r2SCAN meta-GGA run on orthorhombic TmMgAg2Zn2 (C222_1, #20) finished: volumetric mass density = 8.18 g/cm³, decomposition energy (negative if stable) = 56 meV per atom, DOS at the Fermi level = 0.47 per eV per atom
r2SCAN meta-GGA run on cubic Sr2YNbO6 (Fm-3m, #225) finished: magnetic moment per atom = 0.0 μB per atom